Calculated properties

Calculations on MgZnS2 (space group Pmc2_1) with r²SCAN yield a calculated lowest direct bandgap of 3.307 eV.